Calculated properties

Q: What does DD-PBE0 on HSE06 geometries give for W on Hf's site next to interstitial O in HfZrO4 (Pc) (polar orthorhombic phase, Hf and Zr in alternate (001) planes, charge +1, spin 1/2, about C1 symmetry) (remark: this charge is never the stable one)?
A: The integrated spin density summed over all Hf sites is 0.00 electrons, the integrated spin density summed over all O sites is 1.03 electrons, the integrated spin density summed over all W sites is -0.03 electrons and the integrated spin density summed over all Zr sites is 0.00 electrons.